Task: estimate the SevenNet-l3i5 (machine-learned potential) result for BiFe<sub>2</sub>O<sub>6</sub>Ti (R3) (+3% biaxial strain parallel to (0001)).
Answer: V/N 12.5 Å3/atom